Calculated properties

Formula & Symmetry & Case & Theory & Remark & Surface energy [J/m2] \\
\hline
Cs2SnZn2Te4 & C2/m & (010) surface, 9.0 Å film & PET-MAD-S 1.6 (machine-learned potential) & - & 0.26 \\
SrAgTeF & P4/nmm & (100) surface, 4.3 Å film & PBEsol & - & 0.48 \\
hexagonal PdScSi & P6̄m2 & (112̄0) surface plane, thickness t = 8.4 Å & PET-MAD-S 1.6 (machine-learned potential) & - & 1.87 \\
cubic GaInLaCa & F4̄3m & (110) surface plane, thickness t = 8.0 Å & MACE-MPA-0 (machine-learned potential) & - & 0.65 \\
orthorhombic Zr₆N₂O & Pnnm & (001) surface plane, thickness t = 14.6 Å & r²SCAN & - & 2.24 \\
tetragonal Cu₄Au₅Ge & P4/mmm & (110) surface plane, thickness t = 6.6 Å & PBEsol & - & 1.14 \\
perovskite FeNaF₃ & - & (100) surface plane, thickness t = 8.5 Å & r²SCAN & - & 0.56 \\
Bi3AsTe3 & P21/m & (010) surface, 4.3 Å film & BLYP & doubtful: it includes the strain energy of another functional's geometry & -0.02 \\